Q: What does r2SCAN give for orthorhombic YSc2PuO8 (#65)?
A: The ΔH_f is -3.3 eV/atom.

Task: estimate the r²SCAN shifted to the HSE06 gap result for monoclinic Na2MnTi2Se6 (#12).
Answer: refractive index along the b axis at 589 nm 2.79, n(589 nm) at 8° from the a axis 2.82 and index of refraction at 589 nm almost perpendicular to the ab-plane 2.92

Q: What does r2SCAN give for B2 NdZn?
A: The modulus of rigidity is 29.4 GPa, the Young's modulus E is 75.1 GPa, the negative ratio of transverse to axial strain is 0.28, the mass per unit volume is 7.05 g/cm³, the bulk modulus is 56.6 GPa and the Ranganathan–Ostoja-Starzewski anisotropy index is 0.58.

Task: estimate the r2SCAN result for orthorhombic CoSbS (#61).
Answer: shortest Co–S distance 2.29 Å and shortest Co–Sb distance 2.50 Å